Simulation summary

We ran DFT-r2SCAN on a C₄Ta₃Y(201) slab (No. 65) and found that its surface energy σ is 1.4 J/m^2.
We ran HSE06, without spin-orbit coupling on Se₃Tb₂ (No. 62) (remark: 4f levels left out) and found that its computed band-gap energy (Eg) in the PV cell is 0.77 eV.
We ran DFT-r2SCAN on Co₂Fe₃MgTi₄ (No. 166) (no spin) and found that its computed VBM–CBM gap is 0.0 eV.
We ran DFT-r2SCAN on a C₃Hf₂Ta₂(201) slab (No. 12) and found that its surface energy σ is 2.6 J/m^2.
When NaSbTe₂ (No. 166) is calculated with derived from diffusion Monte Carlo on cohesion (with LDA's fixed nodes) and from the RPA on formation and cohesion (on r2SCAN's orbitals), the cohesive-energy deficit in the random-phase approximation (RPA) is 0.01 eV atom⁻¹.
When Ga (No. 225) (no spin) is calculated with DFT-r2SCAN, the formation energy per atom is 0.1 eV atom⁻¹.
When MgMnTe₂ (No. 115) is calculated with DFT-HSE06, the computed minimum direct band gap is 3.23 eV and the computed fundamental gap including spin–orbit effects is 3.05 eV.
When PdTe₅ (No. 164) is calculated with derived from r2SCAN and from the RPA on formation and cohesion (on r2SCAN's orbitals), the shift in formation energy E_f on going from DFT to RPA is 0.01 eV atom⁻¹.